gallium arsenide (GaAs), Ga-vacancy pair (Ga_As–V_As), charge +2, spin 1/2, about Cs symmetry, nucleus: Ga with 1 Ga at 2.35 Å and 2 As at 2.43 to 2.44 Å, 2.35 Å from the atom with the most spin | HSE06 (remark: probably depends on the cell's size) | net spin on the atom (in its Voronoi cell): -0.004 electrons | net s spin on the atom (in its PAW sphere): -0.005 electrons | net p spin on the atom (in its PAW sphere): -0.006 electrons | net d spin on the atom (in its PAW sphere): 0.006 electrons
monoclinic IGZO (InGaZnO4) in P2/m, N-H pair (N_O–H_i), cations ordered, O site, first shell of 2 Ga + 2 Zn with mean distance 2.03 Å, m_tot = 1 μB at q = +3 and 0 μB at q = +2, metastable (not lowest-energy) state at q = +2 | r²SCAN (remark: one charge is never the lowest (negative U); the pair isn't bound at some charges; one charge would lose its carrier to a band; such energies were too low in their lab check) | vertical emission energy if radiative (electron capture at charge +3): 0.47 eV | vertical photoionization energy (hole release from charge +3): 1.32 eV
single Y atom adsorbed on graphene | r2SCAN+rVV10 | distance to the nearest C atom (at its lowest site): 2.58 Å | height above the clean surface's outermost atom (at its lowest site): 2.13 Å | Bader charge (at its lowest site): 0.99 e | magnitude of its Hirshfeld spin moment (at its lowest site): 1.48 μB
amorphous As2Se3 network, one H2O molecule, at the bottleneck of one simulation cell, centered 2.18 Å from the nearest atom of the unperturbed glass, shortest guest–host contact H···Se 2.22 Å | rev-vdW-DF2 on r2SCAN+rVV10 geometries (remark: not checked against measurements; a learned potential made the glass; a lower path may be missing) | barrier to permeation (highest point of the easiest path through the glass, relative to the free gas): 0.30 eV | barrier to diffusion (highest point of the easiest path through the glass, relative to the lowest site): 0.86 eV
the aqueous cleavage of the Ga-O bond of GaCl2(H2O)-OGa(OH)2(H2O) (a cluster model of Ga2O3) by HCl, 3 further explicit waters, etchant at 1 mol/L, its parts already together, a path on which the metal first binds the new group | ωB97M-V/C-PCM//B3LYP-D4 (remark: this method missed its lab check; the change with temperature is unreliable; the metal has fewer neighbors than in many solids, so may react far more easily than its film; the metal may hold too few waters; ωB97M-V's barriers on metals are below measured ones; forms with a further bridge, which can be much lower, were left out) | log10 of the Eyring rate per bond in s⁻¹ (80 °C, 1 mol/L of preassociated etchant): 7.3
α-alumina in R-3c, Hf-H pair (Hf_Al–H_i), charge +1, spin 1/2, about C1 symmetry, nucleus: Al with 6 O at 1.89 to 1.93 Å and 1 H at 1.93 Å, 1.93 Å from the atom with the most spin | HSE06 (remark: this charge is never the stable one; the isotropic part lacks core polarization) | isotropic ²⁷Al hyperfine coupling a: -17.9 MHz | axial ²⁷Al hyperfine coupling b (A∥ = a + 2b): 0.78 MHz
Pb-substituted perovskite BaTiO3 (2 Pb on Ba sites per 8 formula units), single quasirandom atomic arrangement, relaxed to σij = 0 | PBEsol (remark: not checked against measurements) | energy relative to 0.75 perovskite BaTiO3 + 0.25 perovskite PbTiO3: 12.7 meV per formula unit
Al7BN8 in Cm, W on B's site, an ordered alloy | r2SCAN with HSE06 band edges (remark: such peaks were too low in GaN) | emission peak if radiative (electron capture at charge +2): 2.26 eV
the reaction NH2* → NH* + H* on Ir(100) | rev-vdW-DF2 | N-H distance in the transition state (breaking bond): 1.49 Å | magnitude of the transition state's imaginary frequency (rigid slab): 1363 cm-1 | net Bader charge on the adsorbate in the transition state: -0.42 e | zero-point correction to the forward barrier: -0.26 eV
the gas-phase protolysis SiH2(CH3)2 + H2 → SiH3CH3 + CH4 | PW6B95-D3(BJ)//ωB97X-D3(BJ) (remark: the same calculation in ωB97M-V missed its lab check on activation energies) | activation enthalpy at 298 K (from separated reactants, singlet path): 293.8 kJ/mol
monolayer 1T-HfS2 (free-standing) containing NO_S | rev-vdW-DF2 (remark: not checked against measurements) | formation energy when neutral (from N2 gas, O2 gas and α-S): -0.99 eV
polar orthorhombic (Pca21) HfO2 with Tb on 18.8% of the cation sites and compensating vacancies on 4.69% of the O sites, stress-free, one quasi-random Hf26Tb6O61 cell | r2SCAN+rVV10 (remark: the polar phase is strongly distorted) | effective coordination number of Tb: 7.0 | mean bond length of Tb: 2.325 Å | effective coordination number of Hf: 6.5 | mean bond length of Hf: 2.123 Å | effective coordination number of O: 3.4 | mean bond length of O: 2.147 Å
O-site F in amorphous Ga-Zn mixed oxide ([Ga]:[Zn] = 2:1), charge -1, as a fluoride ion, with two electrons trapped near it, with F bonded to Ga at 1.95 Å, Ga at 1.97 Å, Zn at 2.33 Å | r²SCAN (remark: a learned potential made the glass) | highest harmonic wavenumber of the defect's atoms, with the host held: 432 cm-1 | Bader charge of that F: -0.80 e
gaseous TaCl2(NMe2), name: dichloro(dimethylamido)tantalum | G0W0@ωB97X-D3(BJ)//ωB97X-D3(BJ) (remark: not checked against measurements; a ground state's spin is unsure; spin-contaminated) | binding energy of occupied level 13 (counted from the highest, with levels of like energy grouped): 16.8 eV | binding energy of occupied level 14 (counted from the highest, with levels of like energy grouped): 20.9 eV | binding energy of occupied level 15 (counted from the highest, with levels of like energy grouped): 23.8 eV | binding energy of occupied level 16 (counted from the highest, with levels of like energy grouped): 24.6 eV | binding energy of occupied level 17 (counted from the highest, with levels of like energy grouped): 28.2 eV
wurtzite Al0.67Sc0.33N in which Ti replaces 8.33% of the cations and C replaces 8.33% of the anions, zero stress, one Al28Sc16Ti4C4N44 SQS supercell, best unconstrained minimum-energy path found for switching 48 f.u. | PBEsol (remark: not checked against measurements) | switching barrier: 26.1 meV per formula unit
amorphous multicomponent oxide with In, Ga and Zn cations in a mole ratio of 1:4:1, H atom (neighbours In at 1.85 Å (which has 5 O), Ga at 1.86 Å (4 O); nearest O at 2.35 and 2.60 Å) at interstitial H (charge -1; as H on metal; nearest metals In at 1.9 Å, Ga at 1.9 Å, Zn at 2.6 Å, Ga at 2.8 Å and Zn at 3.1 Å) | r²SCAN (remark: such values missed their lab check, which had only other elements; a learned potential made the glass; usually not the lowest form at this charge; includes a lasting rearrangement of the glass) | quadrupole coupling C_Q of ²H: 0.060 MHz | field-gradient asymmetry η: 0.13
a Si dangling bond (backed by three C) with added O near the interface of SiO2 on the polar faces of 4H-SiC (model 3), 0.7 Å into the 4H-SiC from interface 1, the Si face, (0001), of 4H-SiC against SiO2 | HSE06 (remark: one site in one model; shallow levels aren't counted; a lower structure may be missing; the passivant also bonds to other atoms; the defect moves or rebonds away from this site) | stable charge with the Fermi level at the VBM of 4H-SiC: 1 e | stable charge with the Fermi level at the CBM of 4H-SiC: -1 e
wurtzite AlN in P63mc, Y on Al's site next to interstitial N, in its lowest form at each charge | r²SCAN (remark: not checked against measurements) | relaxation volume (charge 0): 21.9 Å³ | slope of the formation energy with tensile biaxial strain in the (001) plane (charge 0): -613 meV/% | slope of the formation energy with tensile strain under uniaxial stress along [100] (charge 0, minimum over orientations): -233 meV/% | slope of the formation energy with tensile strain under uniaxial stress along [100] (charge 0, maximum over orientations): -211 meV/%
rupture of the Hf-O bond in Hf(OH)3-OAl(OH)2(H2O), a doped or mixed HfO2 cluster model, by HCl (aq), 3 additional explicit water molecules, 1 M preassociated etchant, direct pathway without adduct formation | ωB97M-V/SMD//B3LYP-D4 (remark: this method missed its lab check; the change with temperature is unreliable; the metal has fewer neighbors than in many solids, so may react far more easily than its film; the metal may hold too few waters; ωB97M-V's barriers on metals are below measured ones; forms with a further bridge, which can be much lower, were left out) | Gibbs energy barrier at 80 °C (largest rise from the reactants or any minimum reached first, even off the path): 53.5 kJ/mol | log10 of the Eyring rate per bond in s⁻¹ (80 °C, 1 mol/L of preassociated etchant): 5.0
monoclinic zirconia in P21/c, Mg-Ti pair (Mg_Zr–Ti_Zr), charge -1, spin 1/2, about C1 symmetry, nucleus: Ti with 7 O at 1.78 to 2.51 Å, part of the defect, 4.22 Å from the atom with the most spin | r2SCAN on HSE06 geometries (remark: this charge is never the stable one) | net spin on the atom (in its Voronoi cell): -0.001 electrons
tetragonal Ta4N3 in I4/mmm, Cu interstitial, vacancy-ordered rock-salt structure | r²SCAN | Bader charge of Cu: -1.25 e | magnetic moment of Cu: 0 μB | relaxation volume: 11.3 Å³ | shortest Cu-Ta distance: 2.30 Å
(2×1)-reconstructed Si(100) surface with each dimer atom capped by a single H, band of the antisymmetric C-H stretch of CH3 bonded to O (mixed with the symmetric C-H stretch of CH3 bonded to C; 2 modes per cell) at the reacting site after the step Si-H* + Hf(MeCp)2Me(OMe) → Si-Hf(MeCp)2(OMe)* + CH4, simulation cell of 1.2 nm² | r2SCAN+rVV10 (remark: the product may have lower forms) | harmonic wavenumber of the band's lowest mode: 3013 cm-1 | harmonic wavenumber of the band's highest mode: 3039 cm-1 | harmonic wavenumber (as seen by a field normal to the surface): 3039 cm-1 | harmonic wavenumber (as seen by a field parallel to the surface): 3033 cm-1
Na_i in amorphous GeSe, in charge state +1, EF = (E_VBM + E_CBM)/2, averaged over the most favourable site per cell | HSE06 on r2SCAN geometries (remark: not checked against measurements; a learned potential made the glass) | solution energy (against a free Na atom): -2.71 eV
HfO2 in Pca21, C on O's site, on the O site with 4 Hf neighbours at a mean 2.18 Å, net spin 0 μB at charge +6 and 1 μB at charge +5, in a metastable form at charge +5 | HSE06 (remark: it has rearranged away from the named sites; one charge is never the lowest (negative U); an unsure charge correction; a lower structure may be missing; such energies were too low in their lab check) | vertical emission energy if radiative (electron capture at charge +6): 0.83 eV | vertical photoionization energy (electron release from charge +5): 3.13 eV | vertical emission energy if radiative (hole capture at charge +5): 2.96 eV | vertical photoionization energy (hole release from charge +6): 5.26 eV